r2SCAN gives tetragonal yttrium indium scandium telluride (YInSc2Te2) in P4mm (-0.8% biaxial strain in the (001) plane) a strain normal to the (001) plane of 0.709 %.
TASK predicts that tetragonal Ga2CS in P-4m2 has an electron effective mass of 0.27 m_e.
PBEsol predicts that tetragonal strontium aluminum niobium oxide (Sr2AlNbO6) in P4/mmm (remark: doubtful) has an electron effective mass of 0.40 m_e.
HSE06 gives AgZnInSe3 in Cm (on the lattice of AgCdInSe3) a computed band gap of 0.8 eV.
GW (G0W0@PBE) predicts that monoclinic Mg6S5Te in Cm has a computed smallest direct gap of 3.254 eV.
r2SCAN gives cubic Y-Ag-Cu-In compound YAgCuIn in F-43m an electron-phonon coupling constant λ of 0.401 and an electrons' mean free path at 300 K of 8.258 nm.
PBEsol predicts that orthorhombic YLaO3 in Pnma has a static dielectric constant of 42. As measured, YLaO3 (Pnma) has a static permittivity of 29 (film, La2O3 and Y2O3 combined 1:1).
MACE-MPA-0 (machine-learned potential) gives trigonal magnesium cadmium sulfide (MgCd2S3) in P3m1 (-2% biaxial strain in the (0001) plane) an energy relative to the unstrained cell of 5.735 meV/atom and a mean in-plane stress, positive in tension of -1.850 GPa.
r2SCAN gives hexagonal strontium fluoride (SrF2) in P-62m a static dielectric constant of 10. Experiment gives SrF2 (Fm-3m) a static permittivity of 6.5 (300 K, at 500 Hz-100 GHz).
HSE06 gives ScInN2 in C2/m (-1.2% uniaxial strain along [001]) a computed band gap of 2.5 eV.
HSEsol predicts that cubic Pd-In compound Pd3In in Pm-3m (-0.8% uniaxial strain along [110]) has a computed band gap of 0.0 eV.
HSE03 gives monoclinic magnesium cadmium vanadium oxide (MgCdV2O7) in C2 a computed band gap of 4.0 eV.
AM05 gives orthorhombic Mn-Al-In compound Mn2Al3In in Fmmm a density of states within about 0.4 eV of the Fermi level of 0.655 states/eV per atom, a spin polarisation near the Fermi level of -18.70 % and a largest spin moment on one atom of 1.679 μB.
HSE06 predicts that Ba2Ag2SeTeCl2 in P4mm has a computed smallest direct gap of 2.341 eV.
r2SCAN gives Tl3TeBr in C2/m (-1.5% biaxial strain in the (100) plane) an energy relative to the unstrained cell of 1.081 meV/atom and a mean in-plane stress, positive in tension of -0.317 GPa.
HSE06 gives cubic Sr-Ru-Rh compound Sr8RuRh3 in Pm-3m a density of states within about 0.4 eV of the Fermi level of 0.624 states/eV per atom, a shear modulus (Hill average) of 11.06 GPa, a Young's modulus (Hill average) of 29.81 GPa, an elastic constant C11 of 79.71 GPa, an elastic constant C12 of 9.07 GPa and an elastic constant C44 of 3.70 GPa.
r2SCAN+rVV10 gives cubic scandium aluminum nitride (Sc3AlN4) in Pm-3m a computed smallest direct gap of 0.780 eV.
HSE06 predicts that orthorhombic zinc mercury sulfide (ZnHg3S4) in Amm2 (on the lattice of ZnHg3Se4) has a computed band gap of 0.7 eV.
HSE06 predicts that A15 PtCr3 in Pm-3n (at 4.5 GPa) has a computed band gap of 0.0 eV.
HISS gives hexagonal titanium zinc indium oxide (Ti4ZnInO2) in P-6m2 (-2.4% biaxial strain in the (10-10) plane) a computed band gap of 0.0 eV.
PET-OMat-S (machine-learned potential) predicts that trigonal titanium oxide (Ti6O) in P-31m (+1.2% uniaxial strain along [0001]) has a lowest optical phonon at the zone centre (negative if imaginary) of 147.5 cm⁻¹.
HSE06 gives TiSi2C3 in P3m1 a computed band gap of 2.0 eV.
HSE06 gives trigonal Ga8P4As3Sb in P3m1 a volume of 22 Å³/atom.
HSE12 predicts that rhombohedral indium niobium oxide (InNbO3) in R3m has a volume of 14 Å³/atom.